Simulation summary

Calculations on the scandium hafnium tin carbide Sc2HfSnC (P4/mmm) with GGA-PBEsol yield a min. optical phonon freq. at Γ (imag. as negative) of 123.1 cm⁻¹, a basal-plane resistivity due to electron-phonon scattering at 300 K of 30.08 μΩ·cm, a c-axis resistivity due to electron-phonon scattering at 300 K of 29.59 μΩ·cm, an e-ph coupling constant of 0.310 and a mean free path of electrons at 300 K of 5.467 nm.